Simulation summary

| crystal | space group | system | theory | remark | result |
|---|---|---|---|---|---|
| the gas-phase dissociation NbF5(thf)⁻ → NbF4(thf) + F⁻ | - | thf: tetrahydrofuran | ωB97M-V//ωB97X-D3(BJ) | not checked against measurements | dissociation energy at 0 K 3.45 eV |
| net deposition reaction WCl$_5$ (g) + 5⁄4 N$_2$H$_4$ (g) -> W (s) + 5⁄4 N$_2$ (g) + 5 HCl (g) | - | - | rev-vdW-DF2 | this method missed its lab check, putting depositions too far uphill | electronic reaction energy 0.44 eV; reaction free energy with each gas at 1 bar (200 °C) -2.65 eV; reaction free energy with each gas at 1 bar (300 °C) -3.17 eV; reaction free energy with each gas at 1 bar (400 °C) -3.69 eV |
| reaction of [Rh(H$_2$O)$_6$]³⁺ with C$_3$H$_3$N$_2$⁻ in water to give [Rh(C$_3$H$_4$N$_2$)(OH)(H$_2$O)$_4$]²⁺ and H$_2$O | - | ligand, in any protonation state: imidazole | DLPNO-CCSD(T)/CBS//B3LYP-D4 plus ωB97M-V/SMD solvation with no outer waters | the same calculation in ωB97M-V/SMD missed its lab check; the method's mean absolute error on like measurements is 9.5 log units | log10 of the binding constant at 25 °C 37.1 |
| hydroxylated anatase TiO$_2$(001) surface with a terminal OH density of 4.7 nm⁻² | - | reaction OH* + H2O2 → OOH* + H2O (surface group's replacement), 1.28 nm² cell | transition-state theory on ωB97M-V//r²SCAN+rVV10 | not checked against measurements; a higher saddle may lie on the way; the products lie above the transition state | log10 of the rate constant of crossing the barrier in s⁻¹ (from the adsorbed state, 300 °C) 7.8; log10 of the rate constant of crossing the barrier in s⁻¹ (from the adsorbed state, 400 °C) 8.6 |
| isolated Co adatom on Zn(0001) | - | - | r²SCAN+rVV10 | this method missed its lab check on barriers; the adatom is metastable, as it's lower once it enters or rearranges the surface; functionals disagree on its spin | hopping diffusion barrier in the easiest direction 0.057 eV; barrier for exchange with a surface atom 0.457 eV |
| Cl_O in amorphous In-Ga-Zn-O (In:Ga:Zn = 1:3:2) | - | at an O site originally bonded to Ga at 1.85 Å, In at 2.09 Å, In at 2.09 Å | HISS | a learned potential made the glass; not checked against measurements; one site in one model | reaction energy of filling the O vacancy (negative if favourable) (from ½Cl2, charge 0 when empty and +1 when filled, Fermi level at the conduction band minimum) -0.91 eV |
| the reaction CoCl2* + Si* → CoCl* + SiCl* on Si-terminated CoSi2(111) precovered with 16.1 Si per nm² | - | 1.12 nm² cell | RPBE//rev-vdW-DF2 | the barrier may be too low, as DFT didn't follow the whole path; DFT didn't follow the whole path | reverse activation barrier from the separately adsorbed products 0.44 eV |
| atomic H adsorbed on Si-terminated tetragonal MoSi2(112) precovered with 6.5 I per nm² | - | 1.24 nm² cell | rev-vdW-DF2 | the surface itself rearranges; the layer rearranges into a lower form than its reference | net Bader charge on the adsorbate -0.63 e; work function change on adsorption -0.04 eV; highest harmonic wavenumber of the adsorbate 1570 cm-1 |
| gas-phase oxidative-addition pathway from Ru(CO)$_4$ + H$_2$S to RuH(SH)(CO)$_4$ | - | - | r²SCAN-D4//ωB97X-D3(BJ) | the same calculation in ωB97M-V missed its lab check on activation energies | activation enthalpy at 298 K (from separated reactants, singlet path) -39.0 kJ/mol |
| V_O carrying 2 extra H atoms near the amorphous HfO$_2$/single-layer WS$_2$ interface | - | 1.1 Å into the amorphous HfO2 from interface 1 | HSE06+D3(BJ) | one site in one model; a metastable level; the passivant doesn't stay bonded at the defect; this method missed its lab check | transition level above valence band of monolayer WS2 (+3/+2) 0.16 eV |
| CoCp2 adsorbed on Si(111), with one Cl on each top Si atom | - | coverage 0.87 per nm², intact | r²SCAN+rVV10 | the gap nearly closes, so it's sensitive to the cell and method | deformation energy of the surface 0.04 eV; deformation energy of the adsorbate 0.06 eV; interaction energy of the deformed adsorbate and surface -0.92 eV; nonlocal dispersion term of the adsorption energy -0.36 eV |
| amorphous oxide of Ga and Zn in the atomic ratio 1:2 | - | Zn atom (neighbours O at 1.85, 1.87 and 2.02 Å; nearest metal Zn at 2.80 Å; 2.31 Å from the defect) at an O vacancy (charge +2; the missing O was bonded to 1 Ga and 3 Zn; nearest metals Ga at 2.1 Å, Zn at 2.3 Å, Zn at 2.4 Å, Zn at 2.5 Å and Zn at 3.2 Å) | LAK on r²SCAN geometries | such values missed their lab check; a learned potential made the glass | quadrupole coupling C_Q of ⁶⁷Zn 46.8 MHz; field-gradient asymmetry η 0.74 |
| pristine TiN(100) | - | intact adsorbed SiCl2, coverage 0.86 per nm² | r²SCAN on r²SCAN+rVV10 geometries | - | work function with the adsorbate 3.42 eV |
| bare monoclinic HfO$_2$ ($\bar{1}$11) slab | - | band of the symmetric Si-C stretch of CH3 bonded to Si (one mode per cell) at the reacting site after the step SiMe3Cl → SiMe3* + Cl*, 1.3 nm² cell | PBEsol | the product may have lower forms | mean length of the stretching bonds 1.869 Å |
| pristine GaN(10$\bar{1}$0) | - | C atom (in CH3; bonded to 3 H, and to Ga of the surface) of reacted AlMe2Cl (split into CH3AlCl (on Ga and N) and CH3 (on Ga)), coverage 1.01 per nm² | r²SCAN ΔSCF on r²SCAN+rVV10 geometries | its lab check passed, but had no case like this; other products may be lower | core-level C 1s binding energy (from the vacuum level of the adsorbate-free surface, calibrated to one measured line) 288.08 eV |
| tetragonal rutile SnO$_2$ | - | point defect Co$_{\mathrm{Sn}}$, charge +1, spin 1, about C2v symmetry, nucleus: O with 1 Co at 1.99 Å and 2 Sn at 2.28 Å, 1.99 Å from the atom with the most spin | DD-PBE0 on HSE06 geometries | the ground state is unsure | isotropic ¹⁷O hyperfine coupling a -28.2 MHz; axial ¹⁷O hyperfine coupling b (A∥ = a + 2b) -64.0 MHz; quadrupole coupling eQVzz/h of ¹⁷O -11.7 MHz; net spin on the atom (in its Voronoi cell) 0.861 electrons |
| WC | #187 | boron trapped by the tungsten vacancy, B next to 2 C | r²SCAN | - | vibrational energy ħω of B in the fixed host (lowest of three modes) 34 meV; vibrational energy ħω of B in the fixed host (middle of three modes) 88 meV; vibrational energy ħω of B in the fixed host (highest of three modes) 115 meV |
| low-cristobalite SiO$_2$(101) (single-silanol coverage: 4.9 nm⁻²) | - | band of the symmetric C-H stretch of CH3 bonded to Si (3 modes per cell) at the reacting site before the step O-SiMe3* + SiCl4 → O-SiCl3* + SiMe3Cl (earlier: SiMe3(NMe2) binds at O-H and loses NMe2 as HNMe2), 1.6 nm² cell | HSE06-D3(BJ) | such values missed their lab check in r2SCAN+rVV10 | harmonic wavenumber (intensity-weighted mean) 3035 cm-1 |
| Hdmap adsorbed on Al-terminated Ni2Al3(10-11) | - | Hdmap: 1-dimethylamino-2-propanol | RPBE//rev-vdW-DF2 | the same calculation in rev-vdW-DF2 missed its lab check | adsorption energy (negative if bound) -0.14 eV; formation energy (against CH4(g), H2O(g), NH3(g) and H2(g)) 5.49 eV |
| BaTiO$_3$ | #99 | tetragonal perovskite structure, in shear on (011) along [100], other stresses relaxed | HSE06 on r²SCAN geometries | in r2SCAN the structure is unstable, or nearly so, even before it's strained; on a coarse k-mesh that may miss the band edges | band gap (at r2SCAN's highest stress) 4.48 eV |
| Si-Si scission by OH⁻(aq) (Si model cluster: SiH$_2$(SiH$_3$)-SiH$_3$) | - | 2 further explicit waters, etchant at 1 mol/L, associative path | ωB97M-V/SMD//B3LYP-D4 | this method missed its lab check | Gibbs energy of the reactant complex relative to the separated reactants (25 °C) 31.2 kJ/mol; Gibbs energy of the first transition state relative to the separated reactants (Si-O forms, 25 °C) 36.5 kJ/mol; Gibbs energy of the first intermediate relative to the separated reactants (adduct, 25 °C) 22.5 kJ/mol; Gibbs energy of the second transition state relative to the separated reactants (Si-Si breaks, 25 °C) 38.4 kJ/mol; Gibbs energy of the second intermediate relative to the separated reactants (with the bond broken and a new group on the center, 25 °C) 21.0 kJ/mol; Gibbs energy of the third transition state relative to the separated reactants (H transfer, 25 °C) 25.0 kJ/mol |
| Y-substituted GaAs (F-43m, 1.56% Y occupancy on the Ga site, 3.4×10²⁰ cm⁻³) | - | periodic array of neutral dopants, at the undoped r2SCAN lattice, no spin-orbit coupling | TASK on r²SCAN geometries | the same calculation in HSE06 missed its lab check | calculated change in the band gap on doping (between the host-like band edges) 0.040 eV |
| adsorbed P(CH$_3$)$_3$ splitting into adsorbed P(CH$_3$)$_2$ and CH$_3$ on θ-CuAl$_2$(101) (Al/Cu-terminated) | - | - | harmonic transition-state theory on optB88-vdW//rev-vdW-DF2 | the same calculation in rev-vdW-DF2 missed its lab check on barriers | log10 of the forward rate constant in s⁻¹ (200 °C) -6.0; log10 of the forward rate constant in s⁻¹ (300 °C) -2.7; log10 of the forward rate constant in s⁻¹ (400 °C) -0.4; log10 of the backward rate constant in s⁻¹ (300 °C, per site at unit coverages) -5.0; log10 of the reaction probability per collision from the gas (300 °C) -9.2 |
| B1 MgO | - | point defect Rh$_{\mathrm{Mg}}$, charge +2, spin 1/2, about D4h symmetry, nucleus: Mg with 6 O at 2.05 to 2.15 Å, 3.03 Å from the atom with the most spin, mean of 4 alike | DD-PBE0 on HSE06 geometries | - | quadrupole coupling eQVzz/h of ²⁵Mg -2.75 MHz; net spin on the atom (in its Voronoi cell) 0.002 electrons |